Ga₄MoVHf (space group I4̄m2) by LDA+SOC → formation enthalpy -0.4 eV atom⁻¹
BaCaAsH (space group P63mc) by LAK → formation enthalpy -1.0 eV atom⁻¹
Pd₂ZrMg (space group P6₃/mmc) by TM → formation enthalpy -0.6 eV atom⁻¹
Ru₃WZr₂Si₃ (space group Amm2) by GGA-PBEsol → formation enthalpy -0.8 eV atom⁻¹
TlGaSTe (space group P3m1) by r2SCAN+rVV10 (remark: doubtful: it includes the strain energy of another functional's geometry) → formation enthalpy -0.3 eV atom⁻¹
LiMgPtSb (space group F-43m) by RPA@r2SCAN → formation enthalpy -0.6 eV atom⁻¹
InGaAlAs3 (space group I4mm) by SCAN (remark: doubtful: it includes the strain energy of another functional's geometry) → formation enthalpy -0.1 eV atom⁻¹
BiBaS₃ (space group Pm3̄m) by HSE → formation enthalpy -0.9 eV atom⁻¹